Computed values

Within r²SCAN, SnTiO3 (P2_1/m) is found to have a directionally averaged hole effective mass (harmonic mean) of 1.273 m₀. Ag4CdGe2S7 (Cc) was studied in HSE, where its computed largest gap near E_F equals 1.857 eV and its computed E_LUMO − E_HOMO equals 1.857 eV. Within GGA-PBEsol, the (110) surface of MnFe4Al3 (P4/mmm) (9.9 Å film) (remark: doubtful) is found to have a N(E) within ~0.2 eV of E_F of 0.958 states/eV per atom and a spin polarisation of the electronic states near the Fermi level of -0.18 %. Within HISS, the (10-11) surface of Sn3As2S6 (P-3) (13.2 Å film) is found to have an E_vac − E_VBM of 5.26 eV. Within HSE, Na8Mo2N4S3O (P1) (remark: doubtful: the cell and its end members may not have kept one structure) is found to have a formation energy referenced to the P-1 phases of Na4MoN2O2 and Na4MoN2S2 of 9.282 meV/atom. Within GGA-PBEsol, the (10-10) surface of Sc6MnAs2 (P-62m) (18.7 Å film) is found to have a WF of 3.07 eV. Within GGA-PBEsol, Y2ZnAl (P4/mmm) is found to have a heat of formation of -0.41 eV per atom. Within GGA-PBEsol, Sc3GaN4 (C2/c) is found to have a heat of formation of -1.57 eV per atom. The (010) surface of LaRuSi2 (P2_1/m) (8.2 Å film) was studied in r²SCAN, where its surface energy per unit area equals 1.47 J m-2. The Fe_Cr defect in Zr2CrZn (P4/mmm) (1 in 8) was studied in r²SCAN+rVV10, where its ΔE_sub equals -2.65 eV. Within r²SCAN, the (010) surface of PtNi5Al6 (Cmmm) (18.5 Å film) is found to have an average nearest-neighbor distance ⟨d_NN⟩ of 2.466 Å, an extent of the slab's atomic coordinates along the surface normal of 16.65 Å and a shortest interatomic distance d_min of 2.384 Å. HfRhNi4 (F-43m) was studied in GGA-PBEsol, where its a equals 6.648 Å. Within HSE06+D3, a two-dimensional crystal of TeAsI (P2_1/m) (4 layers) is found to have an average nearest-neighbor distance ⟨d_NN⟩ of 2.800 Å, a separation of the outermost nuclei along the surface normal of 24.65 Å and an average interlayer spacing of 6.951 Å. TlCuMnSe2 (I-4m2) was studied in r²SCAN0 (remark: not the ground state), where its computed largest gap near E_F equals 2.244 eV, its computed E_LUMO − E_HOMO equals 2.244 eV and its highest spin magnetic moment among all atomic sites equals 4.513 Bohr magnetons. Within r²SCAN, the Al_Ga defect (12-fold site) in Tb4PtGa12 (Im-3m) (1 in 24) (remark: doubtful: the cells may be in different spin or electronic states, so their differences needn't come from the stated change) is found to have a N(E) within ~0.4 eV of E_F of 0.454 states/eV per atom, a spin polarisation of the electronic states near the Fermi level of -57.50 %, a net magnetic moment of the simulation cell (spin only) of 47.75 Bohr magnetons and a highest spin magnetic moment among all atomic sites of 5.849 Bohr magnetons. Within GGA-PBEsol, the V_Si^0 defect in PuSi2 (P6/mmm) (36-atom cell) (remark: not the ground state) is found to have a mean outward relaxation of the nearest neighbours around the defect of -0.587 Å and a largest displacement of a host atom of 0.587 Å. The (10-10) surface of Sc4AgCu2Ga (R-3m) (4.0 Å film) was studied in vdW-DF2 (remark: doubtful: it includes the strain energy of another functional's geometry), where its surface energy per unit area equals 1.27 J m-2. Within DFT-LDA, a neutral Sr vacancy (next to 12 Al and 4 Sr) in Sr3CaAl8 (P3m1) (36-atom cell, from the pure elements) (remark: doubtful: it includes the strain energy of another functional's geometry) is found to have a formation enthalpy of 2.29 eV. Within RS-DDH, KIBr2 (R-3m) is found to have a computed largest gap near E_F of 4.279 eV and a computed E_LUMO − E_HOMO of 4.279 eV. Within r²SCAN, the V_Ge^0 defect in Sr3NiAl3Ge2 (P31m) (27-atom cell, from the pure elements) is found to have a formation enthalpy of 0.78 eV. Within HSE, Pd substituting for Ge in GeSe2 (I-42d) (1 in 16) is found to have a computed largest gap near E_F of 0.872 eV, a computed E_LUMO − E_HOMO of 0.827 eV, a net magnetic moment of the simulation cell (spin only) of 2 Bohr magnetons and a highest spin magnetic moment among all atomic sites of 0.457 Bohr magnetons. When undoped GeSe2 (amorphous) is measured, the optical gap is 2.24 eV (298 K, approximate). The (010) surface of Pb4SnS2Se3 (Cm) (6.4 Å film) was studied in HSE, where its computed minimum direct energy gap equals 1.156 eV. Within GGA-PBEsol, a neutral Si-on-Pt antisite (site 2 of 3) in Ca2MgPt4Si3 (P-4m2) (30-atom cell, from the pure elements) is found to have a formation enthalpy of 1.44 eV. Within optB88-vdW, a (11-20) film of MgZn2P2 (about 8 Å thick (on the ordered crystal's own axes), with Cd for the outermost Zn) is found to have a CBM depth below vacuum of 4.04 eV.